Simulation summary

When the (010) surface plane of monoclinic Al₃Ga₄Ag (C2/m) (5.8 Å thick film) is calculated with HSE (remark: doubtful: the cells may differ in a second way, such as a distortion that only some of them made, so their differences needn't come from the stated change), the work function Φ is 4.28 eV. We ran GGA-PBEsol on neutral V(Si) in tetragonal Ni₂NpSi₂ (I4/mmm) (simulation box of 40 atoms) and found that its largest on-site spin moment is 3.229 Bohr magnetons. We ran r2SCAN+rVV10 on Si substituting for Bi in a sheet of SrBiSe2F (1 in 4) (remark: doubtful) and found that its electron affinity is 4.54 eV. We ran HISS on monoclinic K₄RbF₅ (C2/m) and found that its electron effective mass m* is 0.54 m_e. We ran TASK on Lu(Y) (site 2 of 2) in rhombohedral YGd₃O₆ (R3̄) (1 of 4 replaced) and found that its M_tot per cell is 84 Bohr magnetons and its largest on-site spin moment is 6.747 Bohr magnetons. We ran optB86b-vdW on the (010) surface of CaInBr3 (Cmcm) (13.8 Å film) (remark: doubtful: it includes the strain energy of another functional's geometry) and found that its surface energy is 0.21 J m⁻². We ran r2SCAN-L on the (100) surface plane of orthorhombic Li₂CsSb (Pmmn) (19.1 Å thick film) (remark: doubtful: it includes the strain energy of another functional's geometry) and found that its surface energy is 0.47 J m⁻². We ran HSE on the (101̄0) surface plane of hexagonal AlCrTaC (P6₃mc) (5.1 Å thick film) and found that its calculated band gap Eg is 0.00 eV. We ran GGA-PBEsol on monoclinic CoFe₃P₄ (Pm) (remark: doubtful: the average over energy may be far from the value at the Fermi level itself, and can even change the other way) and found that its spin polarization near the Fermi level is -21.32 %. We ran HSE on V substituting for Ta (13-fold site) in Ta3Mn (P4/mmm) (1 in 24) and found that its density of states within about 0.4 eV of the Fermi energy is 0.525 states/eV per atom. When a neutral Al-on-Nb antisite in Ti2NbAl9 (I4/mmm) (48-atom cell) is calculated with HSE, the density of states within about 0.4 eV of the Fermi energy is 0.246 states/eV per atom. We ran BEEF-vdW on the (100) surface plane of tetragonal CoYSi (P4/nmm) (3.9 Å thick film) and found that its work function Φ is 3.54 eV.